Simulation summary

- Cu3Si [Pmmn]: DFT (r2SCAN) magnetic moment per atom 0.00 μ_B/atom
- Al2C3Y2 [R-3m]: DFT (r2SCAN) magnetic moment per atom 0.00 μ_B/atom
- BaS5SnSr3 [P1]: r²SCAN+rVV10 magnetic moment per atom 0.00 μ_B/atom
- CdLaO4Sc [Pnma]: DFT (r2SCAN) magnetic moment per atom 0.00 μ_B/atom